Q: What does r2SCAN on PBEsol geometries give for Cr_Mo at the 71° mixed 1/2⟨111⟩ dislocation in Mo (Im-3m) (slip vector 1/2⟨111⟩ on (110), line sense along ⟨111⟩, one defect per 8.1 Å of dislocation length) (remark: this method missed its lab check in other metals)?
A: The binding energy to the dislocation (positive = attractive) is 0.72 eV.

Task: estimate the HSE06 on r2SCAN geometries result for interstitial Na at the perfect screw dislocation in Ge (Fd-3m) (Burgers vector 1/2⟨110⟩, line along ⟨110⟩, core structure: glide set, reconstructed with a double period, one defect per 16.1 Å of line) (remark: the same calculation in r2SCAN missed its lab check in Si; the clean core has a lower form, which was corrected for; an electronic state is unsure).
Answer: segregation energy to the dislocation with EF at VBM + 0.17 eV, sign chosen so that positive means attraction 1.10 eV and segregation energy to the dislocation with EF at VBM + 0.42 eV, sign chosen so that positive means attraction 1.10 eV

Q: What does HSE06 on r2SCAN geometries give for Si_Ga at the Ga core of the 30° Shockley partial dislocation in GaP (F-43m) (Burgers vector 1/6⟨112⟩, line along ⟨110⟩, glide plane (111), core structure: glide set, with its core atoms paired along the line, one defect per 15.4 Å of line) (remark: the same calculation in r2SCAN missed its lab check in Si; includes the potential of a charged line, which depends on the cell)?
A: The defect–dislocation binding energy for q = +1, positive for attraction is 0.71 eV.

Task: estimate the DFT-r2SCAN result for interstitial O at the Si core of the basal 90° Shockley partial in SiC (P63mc) (4H polytype, Burgers vector 1/3⟨1-100⟩, line along ⟨11-20⟩, glide plane (0001), core structure: glide set, with the double-period reconstruction, one defect per 12.3 Å of line) (remark: this method missed its lab check in Si).
Answer: defect–dislocation binding energy for q = 0, positive for attraction 3.45 eV

Q: What does dielectric-dependent r2SCAN hybrid on r2SCAN geometries give for silver replacing silicon at the Frank partial dislocation bordering an inserted extra plane in Si (Fd-3m) (Burgers vector 1/3⟨111⟩, line along ⟨110⟩, fault plane (111), core structure: 5/7 ring, with every atom fourfold, one defect per 15.4 Å of line) (remark: the same calculation in r2SCAN missed its lab check)?
A: The binding energy to the dislocation (positive = attractive) for a mid-gap Fermi level, charge state -1 at the core and 0 in the bulk is 2.31 eV.

Q: What does DFT-r2SCAN give for interstitial H at the As core of the 90° Shockley partial in AlAs (F-43m) (Burgers vector 1/6⟨112⟩, line along ⟨110⟩, glide plane (111), core structure: glide set, with the double-period reconstruction, one defect per 16.1 Å of line) (remark: this method missed its lab check in Si; includes the potential of a charged line, which depends on the cell)?
A: The defect–dislocation binding energy for q = -1, positive for attraction is 1.32 eV and the defect–dislocation binding energy for q = +1, positive for attraction is 0.04 eV.

Q: What does RPBE on PBEsol geometries give for mixed 1/2⟨111⟩ dislocation (character angle 71°) with an He interstitial in Ta (Im-3m) (slip vector 1/2⟨111⟩ on (110), line sense along ⟨111⟩, one defect per 8.5 Å of dislocation length) (remark: the same calculation in r2SCAN missed its lab check)?
A: The binding energy to the dislocation (positive = attractive) is 0.72 eV.

Task: estimate the HSE06 on r2SCAN geometries result for B substituting for Ga at an a-type threading edge dislocation (TED) in GaN (P6_3mc) (Burgers vector 1/3⟨11-20⟩, line along [0001], glide plane (1-100), core structure: 8 ring, one defect per 10.4 Å of line) (remark: the same calculation in r2SCAN missed its lab check in Si).
Answer: defect–dislocation binding energy for q = 0, positive for attraction 3.82 eV

Task: estimate the HSE06 on r2SCAN geometries result for H_i at the 90° In-core Shockley partial in InP (F-43m) (Burgers vector 1/6⟨112⟩, line along ⟨110⟩, glide plane (111), core structure: glide set, with the double-period reconstruction, one defect per 16.7 Å of line) (remark: the same calculation in r2SCAN missed its lab check in Si; includes the potential of a charged line, which depends on the cell).
Answer: defect–dislocation binding energy for q = +1, positive for attraction 1.19 eV

Q: What does RPBE on PBEsol geometries give for palladium replacing niobium at the pure screw (1/2)⟨111⟩ dislocation in Nb (Im-3m) (1/2⟨111⟩ dislocation, line along ⟨111⟩, one defect every 8.5 Å along the dislocation) (remark: the same calculation in r2SCAN missed its lab check in other metals; only the best place tried, as it's hardly bound or is repelled)?
A: The binding energy to the dislocation (positive = attractive) is -0.07 eV.

Task: estimate the HSE06 on r2SCAN geometries result for nickel on the aluminum sublattice at a threading mixed dislocation with b = 1/3⟨11-23⟩ in AlN (P6_3mc) (1/3⟨11-23⟩(1-100) slip system, dislocation line along [0001], lowest-energy core configuration found, 1 defect per 10.0 Å of dislocation length) (remark: the same calculation in r2SCAN missed its lab check in Si; may not be converged with the cell's size).
Answer: defect–dislocation binding energy for q = -1, positive for attraction 1.69 eV, defect–dislocation binding energy for q = 0, positive for attraction 1.77 eV and defect–dislocation binding energy for q = -2, positive for attraction 2.94 eV

Task: estimate the HSE06 on r2SCAN geometries result for the Ga vacancy at the As core of the Frank partial of vacancy type in GaAs (F-43m) (Burgers vector 1/3⟨111⟩, line along ⟨110⟩, fault plane (111), lowest core structure found, one defect per 16.0 Å of line) (remark: the same calculation in r2SCAN missed its lab check in Si; includes the potential of a charged line, which depends on the cell; may include the metastable core's own relaxation).
Answer: segregation energy to the dislocation with EF at VBM + 0.26 eV, sign chosen so that positive means attraction 2.73 eV and segregation energy to the dislocation with EF at VBM + 1.22 eV, sign chosen so that positive means attraction 1.93 eV

Task: estimate the DFT-r2SCAN result for Au substituting for B at the As core of a 30° Shockley partial in BAs (F-43m) (Burgers vector 1/6⟨112⟩, line along ⟨110⟩, glide plane (111), core structure: glide set, with its core atoms paired along the line, one defect per 13.5 Å of line) (remark: this method missed its lab check in Si).
Answer: defect–dislocation binding energy for q = 0, positive for attraction 2.14 eV, defect–dislocation binding energy for q = -1, positive for attraction 2.00 eV and defect–dislocation binding energy for q = -2, positive for attraction 2.46 eV

Q: What does DFT-r2SCAN give for interstitial Cu at the Sb core of the 30° Shockley partial in GaSb (F-43m) (Burgers vector 1/6⟨112⟩, line along ⟨110⟩, glide plane (111), core structure: glide set, with its core atoms paired along the line, one defect per 17.3 Å of line) (remark: this method missed its lab check in Si; includes the potential of a charged line, which depends on the cell)?
A: The segregation energy to the dislocation with EF at VBM + 0.09 eV, sign chosen so that positive means attraction is 0.66 eV and the segregation energy to the dislocation with EF at VBM + 0.36 eV, sign chosen so that positive means attraction is 1.20 eV.

Q: What does r2SCAN on PBEsol geometries give for Au on W's site at the 1/2⟨111⟩ 71° mixed dislocation in W (Im-3m) (Burgers vector 1/2⟨111⟩, line along ⟨111⟩, glide plane (110), one defect per 8.2 Å of line) (remark: this method missed its lab check)?
A: The binding energy to the dislocation (positive = attractive) is 1.39 eV.

Q: What does DFT-r2SCAN give for B-site N at a perfect (undissociated) screw dislocation in BN (F-43m) (b = 1/2⟨110⟩, ξ ∥ ⟨110⟩, lowest-energy core among those found, 10.2 Å of line per defect) (remark: this method missed its lab check in Si)?
A: The binding energy to the dislocation (positive = attractive) for a mid-gap Fermi level, charge state -1 at the core and 0 in the bulk is 4.72 eV, the defect–dislocation binding energy for q = 0, positive for attraction is 4.49 eV, the defect–dislocation binding energy for q = -1, positive for attraction is 6.20 eV and the defect–dislocation binding energy for q = -2, positive for attraction is 7.39 eV.